Ti3NbN4 in Pm-3m by DFT-LDA → volume 9 Å³ per atom